Compound & Symmetry & System & Functional & Remark & Result \\
\hline
V2AlC & P63/mmc & Hf migration by the vacancy mechanism, on Al's site, paired with a vacancy of Al & RPBE on r2SCAN geometries & the same calculation in r2SCAN missed its lab check & E$_a$ for diffusion at constant c$_v$ 0.85 eV \\
bare Ge(100) slab with p(2×2) dimer buckling & - & C atom (bonded to H, 2 C and Pt) of intact adsorbed Pt(MeCp)Me3, coverage = 0.78/nm2 & PBEsol ΔSCF on r2SCAN+rVV10 geometries & not checked against measurements; partly dissociated, with a bond stretched by over 18%; at best metastable, as a reacted form is lower; less sure, as electrons probably drifted into a level that the hole pulls down & core-level C 1s binding-energy shift (relative to C bonded to H, 2 C and Pt in gaseous Pt(MeCp)Me3, 1.42, 1.43 and 2.33 Å from its heavy neighbours) -0.98 eV \\
α-cristobalite SiO2(101) with 4.9 single silanols per nm² & - & band of the Si-O stretch of OH bonded to Si (mixed with the bend of OH bonded to Si; motion of the slab's own bonds; 10 modes per cell) at the reacting site before the step O-H* + MoOCl4 → O-MoOCl3* + HCl, 1.6 nm² cell & PBEsol & - & average bond length for the stretching mode 1.642 angstrom \\
Os$_2$Al$_3$ & I4/mmm & isolated 0.88 nm thick (110) slab, 4-layer slab at 300 K, current in the [1$\bar{1}$$\bar{1}$] direction & r2SCAN & not checked against measurements & ballistic Landauer conductance per width 5.93 G₀/nm; Sharvin conductance per unit area 0.523 ×10¹⁵ S/m²; conductance per unit cross section relative to bulk in the ballistic limit 1.74; conductivity relative to bulk at the same constant relaxation time 1.27 \\
amorphous indium zinc oxide with an atomic In:Zn ratio of 5:1 & - & O atom (bonded to 4 In; 3.79 Å from the defect) at interstitial H (charge +1; as a hydroxyl; nearest metals In at 2.6 Å, In at 2.7 Å, In at 2.8 Å, In at 2.9 Å and In at 3.0 Å) & r2SCAN & not checked against measurements; a learned potential made the glass; without the cell's charged background, about 0.2 eV higher per unit of positive charge; with the core hole its sign may differ & initial-state O 1s core-level binding energy shift relative to the O average in the defect-free film 0.24 eV; initial-state chemical shift of the O 1s XPS binding energy from the same atom's defect-free value 0.06 eV \\
a free-standing (001) film of 6 cation layers cut from monoclinic (P21/c) HfO2 & - & 2×1 cell, bare, doped with 1 Al for Hf and 1 F for O per 53 Å² cell, dopants in the middle layers & LDA on r2SCAN+rVV10 geometries & not checked against measurements & E$_{sol}$ per Al (corundum + HF → monoclinic HfO$_2$ + H$_2$O) 0.305 eV per Al; doping-induced change in vacuum-level offset (absolute value) 0.01 eV \\
hydroxylated monoclinic HfO$_2$($\bar{1}$11) slab carrying 2.3 bridging and 2.3 terminal OH groups per square nanometer & - & band of the Hf-O stretch of OH bonded to two Hf (one mode per cell) at the reacting site after the step O-H* + MoOCl4 → O-MoOCl3* + HCl, computational cell 1.3 nm² in area & rev-vdW-DF2 & not checked against measurements; other bonds also changed, which the equation doesn't show; the product may have lower forms; less sure, as it couples to atoms that were held & absolute IR intensity A per cell (E-field perpendicular to the surface) 15 km/mol \\
amorphous multicomponent oxide with In, Ga and Zn cations in a mole ratio of 2:3:1 & - & In atom (neighbours O at 2.13, 2.14, 2.15, 2.19, 2.25 and 2.41 Å; nearest metal Ga at 3.15 Å; 2.79 Å from the defect) at interstitial H (charge +1; as a hydroxyl; nearest metals Ga at 2.5 Å, In at 2.6 Å, Zn at 2.7 Å, In at 2.8 Å and Ga at 2.8 Å) & HSE06 ΔSCF on r2SCAN geometries & not checked against measurements; a learned potential made the glass; without the cell's charged background, about 0.2 eV higher per unit of positive charge & ΔBE(In 3d) relative to the In mean in the defect-free film 0.18 eV \\
gas-phase protolysis TiCp(OH)2Cl + H2O → TiCp(OH)3 + HCl & - & - & transition-state theory with Eckart tunneling on ωB97M-V//ωB97X-D3(BJ) & this method missed its lab check on rates & log10 of the per-collision reaction probability at 100 °C in the high-pressure limit -9.2; log10 of the per-collision reaction probability at 200 °C in the high-pressure limit -8.4; log10 of the per-collision reaction probability at 300 °C in the high-pressure limit -7.9; log10 of the per-collision reaction probability at 400 °C in the high-pressure limit -7.6 \\
Ruddlesden-Popper Sr$_5$Ti$_4$O$_{13}$ with 1 Al and 1 Nb substituting for Ti per 2 formula units & - & minimum-energy arrangement found, unstressed, space group C2, Ruddlesden-Popper parent axes a ≤ b & PBEsol on r2SCAN+rVV10 geometries & not checked against measurements & avg. O Born effective charge (BEC, aa component) -3.00 e; mean O BEC along b -3.00 e; site-averaged BEC of O along c -2.83 e \\
an O vacancy near the interface of orthorhombic HfO2(100) on amorphous SiO2 & - & 3.0 Å into the orthorhombic HfO2 from interface 2, at a site bonded to 4 Hf & HSE06 & one site in one model; a metastable level; the defect moves or rebonds away from this site; a nearby site is lower; a lower state of another sort isn't counted; this method missed its lab check; includes rebonding & vertical level for charge +2 → +1 above the VBM of orthorhombic HfO$_2$ 5.63 eV; vertical level for charge +1 → +2 above the VBM of orthorhombic HfO$_2$ 2.55 eV; mass-weighted atomic displacement on charge capture or emission, ΔQ (+2/+1) 11.8 amu^½ Å \\
InGaZnO$_4$ (amorphous, 6.9 surface OH per nm²) & - & Zr atom (in C7H11NZr; bonded to N and 5 C, and to 3 O of the surface) of the adsorbed product of the step O-H* + O-Zr(C5H5)(NMe2)2* → (O)2Zr(C5H5)(NMe2)* + HNMe2 (earlier: ZrCp(NMe2)3 binds at O-H and loses NMe2 as HNMe2), coverage = 0.86/nm2 & r2SCAN on r2SCAN+rVV10 geometries & one small patch, and a learned potential made the glass; the surface is metastable, as it has a lower form; the product may have lower forms & ground-state q$_{Bader}$(Zr) 2.40 e; final-state partial charge on Zr from Bader analysis, including the charge of the core hole 2.34 e; change in adsorbate Bader electron population from the ground state to the core-hole state (overestimates electron transfer) 0.56 \\
PtSSe/HfS$_2$ heterobilayer (top/bottom) in AbC/BaC stacking, upper layer Se-Pt-S bottom to top & - & stacking written from the bottom layer up, anion sites capitalized, lattice mismatch fully accommodated by strain & r2SCAN+rVV10 & not checked against measurements & stacking energy with respect to AbC AcB 16.16 meV per unit cell; vertical separation between the closest atomic planes of neighboring layers 3.187 angstrom; electrostatic potential step Δφ across the slab (vacuum above minus below) -825.0 mV; wavenumber of the rigid-layer shear mode 11.4 cm-1; rigid-layer compressional mode frequency 26.7 cm-1; interlayer charge transfer (electrons moved from the lower to the upper layer) 2.24 ×10¹² cm⁻² \\
a 6-atom Pt cluster on Rh(111) & - & unreacted with the surface & RPBE & the same calculation in r2SCAN+rVV10 missed its lab check; a larger cell may hold a lower, longer shape & flat-lying to heaped or upright conversion energy 1.11 eV \\
reaction Ru(dmbd)(CO)3* → Ru(CH3C(CH2)C(CH2)CH2)(CO)3* + H* on Al-terminated RuAl(100) precovered with 1.2 dmbd per nm² & - & 1.61 nm² cell, dmbd: 2,3-dimethylbutadiene & RPBE//rev-vdW-DF2 & the barrier may be far too high, as the path may not begin at the reactant's lowest pose; any barrier to entering the layer is left out & transition-state level on the energy profile, with the gas-phase reactant as zero 2.20 eV \\
clean InAs(110) & - & reaction N (adatom) + As (top layer) → N (top layer) + As (adatom) (incorporation of an adatom), 1.57 nm² cell & HSE06-D3(BJ)//r2SCAN+rVV10 & not checked against measurements; includes a rearrangement of the surface & reaction energy for incorporation (negative = exothermic) -0.08 eV \\